Computed values

1. Ba2ZnO2Cl2 (C2/m): HSE06+BSE lowest direct exciton binding energy 1.119 eV, lowest bright exciton energy 5.048 eV, real part of the complex refractive index at 589 nm with excitonic effects 1.973
2. trigonal Li₂ZrF₆: HSE06+BSE lowest direct exciton binding energy 3.251 eV, lowest bright exciton energy 6.483 eV, real part of the complex refractive index at 589 nm with excitonic effects 1.594
3. β-SeO₂ (Pmc2₁), +0.8% biaxial strain in the (001) plane: G0W0+BSE lowest direct exciton binding energy 1.039 eV, lowest bright exciton energy 4.812 eV, real part of the complex refractive index at 589 nm with excitonic effects 2.104; vs measured: unstrained SeO2 (P42/mbc): refractive index 1.76 (at 589 nm)
4. MgCN₂ (P6₃/mmc), -3.6% uniaxial strain along [1-100]: HSE06+BSE lowest direct exciton binding energy 1.167 eV, real part of the complex refractive index at 589 nm with excitonic effects 1.933
5. LaZrTaO6 (P-31c): G0W0+BSE (remark: doubtful) lowest direct exciton binding energy 0.783 eV, lowest bright exciton energy 5.684 eV, real part of the complex refractive index at 589 nm with excitonic effects 2.086
6. KN₃ (P4/mmm): HSE06+BSE lowest direct exciton binding energy 2.934 eV
7. Rb₂SCl₆ (Fm-3m): HSE06+BSE lowest direct exciton binding energy 1.034 eV, lowest bright exciton energy 2.095 eV
8. NaLiSeO4 (I-4): HSE06+BSE lowest direct exciton binding energy 2.945 eV, lowest bright exciton energy 5.000 eV, real part of the complex refractive index at 589 nm with excitonic effects 1.593
9. Mg3ZnO4 (R-3m), -1.5% uniaxial strain along [0001]: HSE06+BSE lowest direct exciton binding energy 0.540 eV, real part of the complex refractive index at 589 nm with excitonic effects 1.880
10. zircon-type LuPO₄: HSE06+BSE (remark: doubtful) lowest direct exciton binding energy 2.099 eV, lowest bright exciton energy 5.964 eV, real part of the complex refractive index at 589 nm with excitonic effects 1.865; vs measured: refractive index 1.855 (at 589 nm, along c)
11. MnSiO3 (R-3), +1.6% biaxial strain in the (0001) plane: HSE06+BSE lowest direct exciton binding energy 1.116 eV, lowest bright exciton energy 4.051 eV, real part of the complex refractive index at 589 nm with excitonic effects 1.884; vs measured: unstrained MnSiO3 (amorphous, glass): refractive index 1.7 (at 589 nm)
12. Li₂CdTiO₄ (I-4): HSE06+BSE lowest direct exciton binding energy 0.608 eV, lowest bright exciton energy 4.609 eV, real part of the complex refractive index at 589 nm with excitonic effects 2.026